Computed values

Task: estimate the DFT (PBEsol) result for SiGe3O8 (C2) (+1% uniaxial strain along [010]).
Answer: mh* (harmonic average over directions) 2.750 mₑ, strain-induced change in total energy 0.030 meV/atom and uniaxial stress (tension positive) 0.354 GPa

Q: What does DFT (PBEsol) give for monoclinic AlIn3B2N6 (#8)?
A: The V/N is 11 Å³/atom.